GeSc$_{2}$Te$_{4}$ [I$\bar{4}$m2, tetragonal] | r2SCAN | E$_{f}$ -0.9 eV per atom
ScSn$_{2}$TaO$_{6}$ [Pmm2, orthorhombic] | LAK (remark: doubtful: it includes the strain energy of another functional's geometry) | E$_{f}$ -2.6 eV per atom
GdNi8P5 [Pmmn] | PBE+U | E$_{f}$ -0.6 eV per atom
Ge2Bi2STe4 [Cm] | PW91 (remark: doubtful: it includes the strain energy of another functional's geometry) | E$_{f}$ -0.1 eV per atom
Sr2HfRuO6 [P4/mmm] | LDA (remark: doubtful) | E$_{f}$ -3.0 eV per atom
Li$_{2}$Pd$_{3}$SN$_{8}$ [R$\bar{3}$m, rhombohedral] | PBE | E$_{f}$ 0.9 eV per atom
SnSO$_{5}$ [Pnma, orthorhombic] | PBE | E$_{f}$ -1.2 eV per atom
CuBiF$_{4}$ [Cmmm, orthorhombic] | SevenNet-l3i5 (machine-learned potential) (remark: doubtful: it relaxed to a cell whose proportions differ from the given one's by over 8%) | E$_{f}$ -1.9 eV per atom
SiSn [P$\bar{3}$m1, trigonal] | PBE | E$_{f}$ 0.3 eV per atom
CdHgSeTe [R3m] | MACE-MPA-0 (machine-learned potential) | E$_{f}$ -0.4 eV per atom
Hf$_{2}$ZrV$_{2}$O$_{10}$ [R3m, rhombohedral] | r2SCAN | E$_{f}$ -3.2 eV per atom
Ca$_{6}$P$_{3}$Br$_{2}$Cl [P31m, trigonal] | PBE+D3(BJ) | E$_{f}$ -1.7 eV per atom
HfSc$_{3}$ [P$\bar{6}$m2, hexagonal] | PBEsol | E$_{f}$ 0.0 eV per atom
SrMgSeTe [R3m] | revPBE+D3(BJ) | E$_{f}$ -1.5 eV per atom
CdCu$_{3}$O$_{4}$ [Pm, monoclinic] | r2SCAN (remark: doubtful: it includes the strain energy of another functional's geometry) | E$_{f}$ -0.6 eV per atom
barium zirconium selenide [Pnma, orthorhombic] | rVV10 (remark: doubtful: it includes the strain energy of another functional's geometry) | E$_{f}$ -1.7 eV per atom
CdHgSTe [P3m1, trigonal] | PW91 | E$_{f}$ -0.4 eV per atom
SnGeTe4 [P-3m1] | LDA | E$_{f}$ 0.0 eV per atom
CdMn$_{2}$ZnS$_{4}$ [Pm, monoclinic] | PBE (remark: not the ground state) | E$_{f}$ -0.6 eV per atom
titanium monosilicide [Fm$\bar{3}$m, cubic] | MACE-MPA-0 (machine-learned potential) | E$_{f}$ -0.4 eV per atom [experiment: TiSi (orthorhombic, Pnma): formation enthalpy = -39.2 kcal/mol]
monoclinic lanthanum tantalate | r2SCAN+rVV10 (remark: doubtful: it includes the strain energy of another functional's geometry) | E$_{f}$ -3.6 eV per atom
Pb$_{2}$ZrSnO$_{6}$ [Cm, monoclinic] | PBE (remark: doubtful: it includes the strain energy of another functional's geometry) | E$_{f}$ -1.9 eV per atom
BaSrMgWO6 [F-43m] | PBEsol (remark: doubtful: it includes the strain energy of another functional's geometry) | E$_{f}$ -2.9 eV per atom
Sn$_{2}$Ge$_{5}$C [R3m, rhombohedral] | PBEsol | E$_{f}$ 0.3 eV per atom